DFT results

We ran r2SCAN+rVV10 on initially clean Ge(100)-p(2×2) with buckled dimers after adsorption of 6.3 HBr molecules per nm² (1.28 nm² surface cell) (remark: a rebuilt layer, which a real surface needn't reach; from a provisional projection) and found that its mean ICOHP in the starting surface of the germanium–germanium back bonds that remain intact, surface Ge subsequently bonded to 1 added H is -4.71 eV and its average back-bond ICOHP to Ge after surface modification (unbroken bonds, surface Ge with 1 added H) is -5.27 eV.